{"formula": "cubic InP", "sg": "F-43m", "case": "N–Be complex (N_P–Be_In), charge +2, Cs symmetry, local vibrational mode: the 7th highest of 9 found about its light atoms, in a phonon gap", "xc": "r²SCAN", "share of the mode's kinetic energy (on a P 1.62 Å from the defect's N)": 0.19, "share of the mode's kinetic energy (on a P 2.16 Å from the defect's Be, the higher in share of 2 such)": 0.18, "share of the mode's kinetic energy (on a P 2.16 Å from the defect's Be, the lower in share of 2 such)": 0.18, "share of the mode's kinetic energy (on the defect's N)": 0.14, "share of the mode's kinetic energy (on the defect's Be)": 0.08, "share of the mode's kinetic energy (on a nearby In, the higher in share of 2 such)": 0.03}
{"formula": "W2C", "sg": "P-31m", "case": "interstitial F (F_i) diffusion", "xc": "RPBE on rescaled r2SCAN geometries", "remark": "not checked against measurements; reaching this path from the most stable site may cost more", "migration barrier for diffusion within the (001) plane (without zero-point energy) [eV]": 1.09, "migration barrier for diffusion within the (001) plane (with zero-point energy from r2SCAN) [eV]": 1.10}
{"formula": "Hf–N bond scission in Hf(OH)3-NHHf(OH)3 (oxidized Hf nitride surface cluster) by aqueous H2O2 with retention of the O–O bond", "case": "3 further explicit waters, etchant at 1 mol/L, a path on which the metal first binds the new group", "xc": "r2SCAN-D4/SMD//B3LYP-D4", "remark": "this method missed its lab check; in ωB97M-V/SMD it lies below a neighboring minimum, so is no barrier from that side; includes the metal's uptake of water; the metal may hold too few waters; forms with a further bridge, which can be much lower, were left out", "Gibbs energy of the second transition state relative to the separated reactants (H transfer, 25 °C) [kJ/mol]": -165.5, "Gibbs energy of the third transition state relative to the separated reactants (H transfer, 25 °C) [kJ/mol]": -197.3}
{"formula": "rutile SnO2", "sg": "P4_2/mnm", "case": "Mn-for-Sn substitution, charge -1, spin 2, about C2h symmetry, nucleus: O with 2 Sn at 2.00 to 2.01 Å and 1 Mn at 2.12 Å, 2.12 Å from the atom with the most spin, mean of 2 alike", "xc": "HSE", "isotropic ¹⁷O hyperfine coupling a [MHz]": -13.1, "axial ¹⁷O hyperfine coupling b (A∥ = a + 2b) [MHz]": -1.58, "quadrupole coupling eQVzz/h of ¹⁷O [MHz]": 5.79, "field-gradient asymmetry η": 0.78, "net spin on the atom (in its Voronoi cell) [electrons]": 0.055, "net s spin on the atom (in its PAW sphere) [electrons]": 0.006}
{"formula": "atomic Si on a single SnS2 sheet (1T polytype, isolated adatom)", "xc": "r2SCAN+rVV10", "remark": "not checked against measurements; may depend on the cell and k-mesh", "adsorption energy from the free atom (negative if bound) [eV]": -2.667}
{"formula": "amorphous InGaZnO4 (cooled at 3 K/ps)", "case": "O atom (bonded to 4 In; 2.65 Å from the defect) at an O vacancy with one H 3.6 Å away (charge -1; as H on metal; the missing O was bonded to 2 In and 1 Zn; the metals nearest to the vacant site are Zn at 1.4 Å, Ga at 1.5 Å, In at 2.4 Å, Zn at 2.9 Å and Zn at 3.5 Å)", "xc": "HSE06 on r2SCAN geometries", "remark": "such values missed their lab check; a learned potential made the glass; metals trap two of the electrons, and in HSE06 such forms are almost never as stable as charge +1", "quadrupole coupling C_Q of ¹⁷O [MHz]": -2.41}
{"formula": "Ti5Si3", "sg": "P63/mcm", "case": "Mn5Si3-type structure, in tension along [0001], other stresses relaxed", "xc": "r²SCAN", "remark": "run without spin, though a magnetic state lies lower at the highest stress; past the first instability in r2SCAN", "true tensile stress (at 25% tensile strain) [GPa]": 25.4, "true tensile stress (at 27.5% tensile strain) [GPa]": 24.1}
{"formula": "TaN", "sg": "P-62m", "case": "Y migration by the vacancy mechanism, on Ta's site, paired with a vacancy of Ta", "xc": "optB86b-vdW on r2SCAN geometries", "remark": "not checked against measurements; may not be converged with the cell's size", "solute-vacancy binding energy (positive if they attract) [eV]": -0.32}
{"formula": "RhAl", "sg": "Pm-3m", "case": "Ag migration by the vacancy mechanism, on Rh's site, paired with a vacancy of Rh", "xc": "r²SCAN", "remark": "this method missed its lab check; an upper bound", "activation energy of diffusion at a fixed vacancy concentration [eV]": 3.34}
{"formula": "clean Mo(100)", "case": "recoil ejection of Mo from the surface, kick along the outward normal to the Mo atom, which has 9 Mo-Mo bonds to the surface and is outermost, 0.79 nm² cell at 0 K", "xc": "r2SCAN molecular dynamics", "remark": "this method missed its lab check on differences between elements' cohesive energies", "threshold recoil energy [eV]": 6.59, "ratio of the threshold recoil energy to the frozen-atom removal energy": 1.03}
{"formula": "Pt on Ta's site in amorphous TaB2", "case": "mean over sites", "xc": "PBEsol on r2SCAN geometries", "remark": "not checked against measurements; a learned potential made the glass; sites were chosen for an easy hop of the host's atom", "barrier to hop into a neighbouring Ta vacancy [eV]": 0.65}
{"formula": "the aqueous cleavage of the Si-N bond of Si(OSiH3)(NH2)2-NHSiH3 (a cluster model of silicon oxynitride) by two HF", "case": "3 further explicit waters, etchant at 1 mol/L, its parts already together, associative path", "xc": "ωB97M-V/C-PCM//B3LYP-D4", "remark": "this method missed its lab check; the change with temperature is unreliable; probably overstates the barrier, as another protonated group would leave first; another path, with a much lower barrier, may be taken instead; ωB97M-V's Si-N barriers are far below those from measured etch rates", "log10 of the Eyring rate per bond in s⁻¹ (80 °C, 1 mol/L of preassociated etchant)": 8.8}
{"formula": "(0001) surface of β-Si3N4 with 6.0 NH2 nm⁻² and 6.0 NH nm⁻²", "case": "etch step (*N)2GeF2 + HF(g) → (*N)GeF3···*NH (HF adding across the Ge-N back bond; once the site has reacted with 1 HF; Ge in place of the reacting Si atom; the site also has a dative bond to *NH2), 1.50 nm² cell", "xc": "r2SCAN+rVV10", "zero-point correction to the activation barrier (from the adsorbed state) [eV]": -0.05, "zero-point correction to the transition-state energy (relative to the separated reactants) [eV]": 0.01, "zero-point correction to the adsorption energy before reaction [eV]": 0.05, "zero-point correction to the reaction energy (from the separated reactants to the product) [eV]": 0.14}
{"formula": "hydrolysis of the Ge-Ge bond in GeH2(GeH3)-GeH3 (a cluster model of germanium) in aqueous solution", "case": "1 further explicit water, in pure water, direct path with no adduct", "xc": "LC-ωPBE-D3(BJ)/SMD//B3LYP-D4", "remark": "this method missed its lab check; a lower path may exist; ωB97M-V's barriers for Ge and SiGe are far above those from measured etch rates", "Gibbs energy barrier at 25 °C (largest rise from the reactants or any minimum reached first) [kJ/mol]": 209.0, "log10 of the Eyring rate per bond in s⁻¹ (25 °C, in pure water)": -23.8}
{"formula": "the reaction CoCp2(g) + 2 Si2Cl6(g) + H2(g) → CoSi(s) + 3 SiCl4(g) + 2 CpH(g)", "xc": "ωB97M(2) with measured sublimation enthalpies and rev-vdW-DF2's formation energy of the solid", "remark": "the same calculation in ωB97M-V missed its lab check", "reaction enthalpy at 298 K [eV]": -0.70}
{"formula": "step in which adsorbed CH3N(CH)CH2CH(CH3)O and adsorbed O react to give adsorbed CH3N(C)CH2CH(CH3)O and adsorbed OH on Ni(111)", "xc": "optB88-vdW//rev-vdW-DF2", "remark": "the same calculation in rev-vdW-DF2 missed its lab check; only an estimate, as no saddle converged", "activation barrier from the separately adsorbed reactants [eV]": 0.71}